DFT results

[transition-state theory on rev-vdW-DF2//r2SCAN+rVV10] amorphous Al2O3 with 7.2×10¹⁴ OH/cm², reaction [C2H5O]* + Ru(EtCp)2 → EtCp* + [C2H5O]Ru(EtCp) (Ru(EtCp)2 = bis(ethylcyclopentadienyl)ruthenium) at a full inhibitor layer of ethanol (bound by EtOH + OH* → C2H5O* + H2O; 5.4 per nm²), 1.11 nm² supercell, gas pressure 10 Pa (remark: not checked against measurements; from a constrained structure, not a true saddle; one patch of a glass that a learned potential made; the slab has a lower form; with estimated vibrations): log10[k(250 °C)/s⁻¹] for the adsorbed precursor state reacting = -34.7
[transition-state theory on HSE06-D3(BJ)//r2SCAN+rVV10] amorphous Si3N4 with 4.3 NH2 and 4.3 NH per nm², reaction Mo(CO)6 → MoC6O6(NH2)* (in which the surface's Si-N bond parts, with what it took from the surface in brackets) at a full inhibitor layer of benzenethiol (bound by PhSH + NH2* → C6H5S* + NH3; 3.4 per nm²), 1.16 nm² cell, gas at 10 Pa (remark: not checked against measurements; its edge-sharing tetrahedra may be unusually reactive; one patch of a glass that a learned potential made; the slab has a lower form; with estimated vibrations): log10[k(250 °C)/s⁻¹] for the adsorbed precursor state reacting = -16.5
[transition-state theory on optB88-vdW//r2SCAN+rVV10] bare TiN(100), reaction [C4H9S]* + Mo(PhEt)2 → [C4H9S]Mo(PhEt)* + PhEt (Mo(PhEt)2 = bis(ethylbenzene)molybdenum) at a full inhibitor layer of butanethiol (bound by BuSH → C4H9S* + ½ H2; 5.6 per nm²), 1.78 nm² cell, gas at 10 Pa (remark: not checked against measurements; from a constrained structure, not a true saddle; its electronic state is in doubt; the reference layer relaxed to a lower form; with estimated vibrations): log10[k(250 °C)/s⁻¹] for the adsorbed precursor state reacting = -46.7
[transition-state theory on optB88-vdW//r2SCAN+rVV10] clean (111) facet of Cu, reaction [C8H17S]* + Ru(tmm)(CO)3 → [C8H17S]Ru(tmm)(CO)2* + CO (Ru(tmm)(CO)3 = tricarbonyl(trimethylenemethane)ruthenium) at a full inhibitor layer of 1-octanethiol (bound by OctSH → C8H17S* + ½ H2; 6.1 per nm²), 1.48 nm² supercell, gas pressure 10 Pa (remark: not checked against measurements; from a constrained structure, not a true saddle; with estimated vibrations): log10[k(250 °C)/s⁻¹] for the adsorbed precursor state reacting = -77.2
[transition-state theory on optB88-vdW//r2SCAN+rVV10] clean (110) facet of W, reaction Mo(cht)(CO)3 → C10H7MoO3* + H* (by C-H scission; Mo(cht)(CO)3 = tricarbonyl(cycloheptatriene)molybdenum) at a full inhibitor layer of 3-hexyne (bound by hexyne → C6H9* + ½ H2; 3.4 per nm²), 1.48 nm² supercell, gas pressure 10 Pa (remark: not checked against measurements; from a constrained structure, not a true saddle; the top may be a constrained point on the way into the layer; with estimated vibrations): log10[k(250 °C)/s⁻¹] for the adsorbed precursor state reacting = -23.7
[transition-state theory on HSE06-D3(BJ)//r2SCAN+rVV10] amorphous HfO2 with 6.7×10¹⁴ OH/cm², reaction HfCp2Me2 → Hf(C5H5)2Me* + Me* (HfCp2Me2 = bis(cyclopentadienyl)dimethylhafnium), 1.19 nm² supercell, gas pressure 10 Pa (remark: r2SCAN+rVV10 missed its lab check on sticking probabilities; a lower path may exist; one patch of a glass that a learned potential made; with estimated vibrations): log10[k(250 °C)/s⁻¹] for the adsorbed precursor state reacting = -2.0
[transition-state theory on rev-vdW-DF2//r2SCAN+rVV10] amorphous SiO2 with 4.1 OH per nm², reaction [C2H3O2]* + TiCl4 → Cl* + [C2H3O2]TiCl3 at a full inhibitor layer of acetic acid (bound by AcOH + OH* → C2H3O2* + H2O; 3.4 per nm²), less one molecule per cell,, 1.45 nm² cell, gas at 10 Pa (remark: not checked against measurements; an unconfirmed saddle; one patch of a glass that a learned potential made; the slab has a lower form; with estimated vibrations): log10[k(250 °C)/s⁻¹] for the adsorbed precursor state reacting = -0.7
[transition-state theory on HSE06-D3(BJ)//r2SCAN+rVV10] amorphous TiO2 with 4.1×10¹⁴ OH/cm², reaction O-[C4H12NSi]* + MoO2Cl2 → O-MoOCl2(O[C4H12NSi])* at a full inhibitor layer of bis(dimethylamino)dimethylsilane (bound by SiMe2(NMe2)2 + H* → SiC4H12N* + C2H7N; 2.0 per nm²), 1.46 nm² supercell, gas pressure 10 Pa (remark: not checked against measurements; one patch of a glass that a learned potential made; with estimated vibrations): log10[k(400 °C)/s⁻¹] for the adsorbed precursor state reacting = 4.3